First-principles data

r2SCAN molecular dynamics run on initially bare Ru(0001), then modified (added Cl: 15.9 per nm²), recoil ejection of Cl from the surface, kick along the outward normal to the Cl atom, which has 1 Cl-Ru bond to the surface and is outermost, 0.76 nm² cell at 0 K, one trajectory after a recoil of 3.496 eV finished: peak retarding force on the recoiling chlorine atom = 1.96 eV/Å, outward normal displacement of Cl at peak force = 0.84 angstrom, polar emission angle as the Cl comes clear of the surface = 52 °, E∥ of Cl as it clears the surface = 0.31 eV, instantaneous kinetic energy of the substrate atoms as the Cl breaks clear = 0.32 eV, maximum atomic displacement in the slab as the Cl atom clears the surface = 1.07 angstrom